Calculated properties

| Formula | Space group | Case | Functional | Remark | Result |
|---|---|---|---|---|---|
| rhombohedral MgTiN2 | R-3m, no. 166 | (10-10) surface, 3.5 Å thick layer | r2SCAN+D3(BJ) | - | valence band maximum below the vacuum level 4.02 eV |
| orthorhombic TaNiP | Pnma, no. 62 | (1 0 0) surface, 6.0 Å thick layer | HISS | doubtful: it includes the strain energy of another functional's geometry | surface energy σ 2.85 J/m² |
| orthorhombic W2MoCo3 | Pmm2, no. 25 | (1 1 0) surface, 4.3 Å thick layer | DFT (LDA) | doubtful: it includes the strain energy of another functional's geometry | surface energy σ 2.80 J/m² |
| AgCu2 | P-3m1 | Au substituting for Ag, 1 in 9 | DFT (r2SCAN) | - | energy of substitution -0.34 eV |
| Ca2Mn3O8 | C2/m | - | hybrid DFT (HSE06) | not the ground state | calculated E_g 3.44 eV |
| Ti2CrZn | P4/mmm | Mo substituting for Ti, 1 in 16 | DFT (r2SCAN) | - | energy of substitution 0.27 eV |
| monoclinic TaSn2S6 | C2/m, no. 12 | two-dimensional crystal, N = 2 layers | DFT (PBEsol) | - | work function φ 5.56 eV |
| rhombohedral ScZn3InO6 | R3m, no. 160 | - | r2SCANh | - | calculated max. energy gap near E_F 2.716 eV; calculated highest occupied to lowest unoccupied eigenvalue gap 2.716 eV |
| GaAl3P3As | - | (11-20) film, about 10 Å thick (on the ordered crystal's own axes), with N for the outermost As | DFT (LDA) | - | conduction band minimum below the vacuum level 3.95 eV |
| YLu3Sc4In4O2 | Amm2 | - | DFT (PBEsol) | doubtful: it relaxed to a cell whose proportions differ from the given one's by over 8% | heat of formation -1.22 eV atom⁻¹ |
| rhombohedral LiInSe2 | R-3m, no. 166 | (10-10) surface, 11.2 Å thick layer | hybrid DFT (HSE06) | doubtful: it includes the strain energy of another functional's geometry | surface energy σ 0.82 J/m² |
| tetragonal Rb2CdSnTe4 | I-42m, no. 121 | - | PET-MAD-S 1.6+D3(BJ) (machine-learned potential) | - | average volume per atom 35.8 Å³ per atom |
| orthorhombic ScZrNi4Ga2 | Amm2, no. 38 | - | DFT (r2SCAN) | - | average volume per atom 14.3 Å³ per atom |
| tetragonal SnGe2N4 | I-42d, no. 122 | Sn_Ge (q = 0) defect, 28-atom supercell | hybrid DFT (HSE06) | - | calculated max. energy gap near E_F 2.478 eV; calculated highest occupied to lowest unoccupied eigenvalue gap 2.478 eV |
| L12 Pd3Sn | Pm-3m, no. 221 | Al_Pd defect, 1 of 24 replaced | DFT (PBEsol) | - | calculated highest occupied to lowest unoccupied eigenvalue gap 0.000 eV |
| rhombohedral ScCuOS | R-3m, no. 166 | - | MACE-MPA-0+D3(BJ) (machine-learned potential) | - | elastic modulus C44 69.59 GPa; ν (Hill average) 0.305; longitudinal acoustic velocity (polycrystalline average) 6.443 km s⁻¹; transverse elastic wave velocity in the polycrystal 3.410 km s⁻¹; elastic Debye temperature θ_D 478.8 K |
| tetragonal Be4B | P4/nmm, no. 129 | (1 0 0) surface, 10.0 Å thick layer | HISS | - | calculated E_g 0.00 eV |
| tetragonal Sc2NbZn | P4/mmm, no. 123 | Sc_Nb (q = 0) defect, 32-atom supercell | DFT (r2SCAN) | - | density of electronic states g(E) within roughly 0.4 eV on either side of the Fermi level 0.863 states/eV per atom |
| TaIr | Pmma | (100) surface, 6.9 Å film | r2SCAN+SOC | - | surface energy σ 2.62 J/m² |
| MgZn6S6Se | R3m | neutral Se-on-S antisite (site 4 of 6), 42-atom cell | DFT (r2SCAN) | - | average displacement of first-nearest-neighbor atoms away from the defect site 0.086 Å; displacement d_max of the most displaced host atom 0.101 Å |
| cubic RuNi7 | Fm-3m, no. 225 | - | MS1 | - | density of electronic states g(E) within roughly 0.4 eV on either side of the Fermi level 1.017 states/eV per atom; spin polarization around the Fermi energy -54.78 %; maximum atom-resolved spin moment 1.431 μ_B |
| monoclinic Mg2Sc2MnS6 | C2/m, no. 12 | - | DFT (r2SCAN) | - | calculated E_g 1.13 eV |
| tetragonal YTi2Rh2 | I4/mmm, no. 139 | V_Y (q = 0) defect, 25-site supercell, all Δμ = 0 relative to the elemental phases | hybrid DFT (HSE06) | doubtful: it includes the strain energy of another functional's geometry | formation energy E_f 3.83 eV |
| tetragonal Zr4WZn3 | P4/mmm, no. 123 | - | r2SCAN+SOC | - | density of electronic states g(E) within roughly 0.2 eV on either side of the Fermi level 0.603 states/eV per atom |
| rhombohedral YRhAl4Ge2 | R-3m, no. 166 | (11-20) surface, 4.1 Å thick layer | DFT (r2SCAN) | - | surface energy σ 1.26 J/m² |
| MoO2Cl2 | - | two-dimensional crystal | r2SCAN+rVV10 | - | conduction band minimum below the vacuum level 5.64 eV |
| trigonal Nb3WAl2C2 | P3m1, no. 156 | - | TM | - | density of electronic states g(E) within roughly 0.4 eV on either side of the Fermi level 0.376 states/eV per atom |
| Lu2Cu2In | P4/mbm | (101) surface, 9.8 Å film | DFT (PBEsol) | - | surface energy σ 1.49 J/m² |
| tetragonal Ba2Au5As3 | P-4m2, no. 115 | Kr_i (q = 0) defect, 30-site supercell, all Δμ = 0 relative to the elemental phases | DFT (r2SCAN) | - | formation energy E_f 3.16 eV |
| RaCa2As2 | P-3m1 | (11-20) surface, 12.2 Å film | HISS+SOC | - | calculated E_g 1.59 eV |
| cubic MgCr2Te4 | Fd-3m, no. 227 | Mg_Cr (q = 0) defect, 28-site supercell, all Δμ = 0 relative to the elemental phases | r2SCAN+rVV10 | doubtful: it includes the strain energy of another functional's geometry | formation energy E_f -0.32 eV |
| Zr4O | R-3 | neutral O vacancy (site 1 of 2), 30-atom cell, Zr-rich | PET-OMat-S (machine-learned potential) | - | formation energy E_f 0.11 eV |